First-principles data

[r²SCAN] In impurity at the fcc Cu Σ9[1-10](111)/(-1-15) asymmetric tilt grain boundary, 1 solute atom per 1.00 nm² (remark: this method missed its lab check): segregation energy from a substitutional site in bulk Cu (negative if bound) (most stable site) = -0.65 eV